Calculated properties

bare Si(111), with adatoms and rest atoms (2×2), one impact of a neutral 25 eV Ar atom, incident along the normal, on a line that passes 1.28 Å from Si 1.3 Å below the top and 1.35 Å from Si 1.8 Å below the top, slab at 0 K, depths below the host's highest atom, negative above it by r²SCAN molecular dynamics (remark: one trajectory, not a mean) -> slab kinetic energy at 1.2 fs 0.00 eV, slab kinetic energy at 7.1 fs 0.00 eV, slab kinetic energy at 13 fs 0.01 eV, slab kinetic energy at 19.2 fs 0.08 eV, slab kinetic energy at 25.9 fs 1.16 eV, slab kinetic energy at 27.4 fs 1.85 eV